| formula | space group | case | method | computed VBM–CBM gap [eV] |
|---|---|---|---|---|
| WHfN2 | P-6m2 | - | GGA-PBE | 0.00 |
| GaScCu2O4 | P-3m1 | 1/1 superlattice | PBEsol0 | 2.75 |
| PtO2 | - | sheet | PBE+D3(BJ) | 1.69 |
| ordered GaP0.25As0.5Sb0.25 | Amm2 | - | r²SCAN | 0.22 |
| Al4Ni3Mn | P4/mmm | - | r²SCAN | 0.00 |
| CoMnP4 | P2/m | - | LDA | 0.00 |
| FePtNi2 | P2/m | - | GGA-PBE | 0.00 |
| NiCoHf | P-4m2 | 2/2 superlattice | GGA-PBEsol | 0.00 |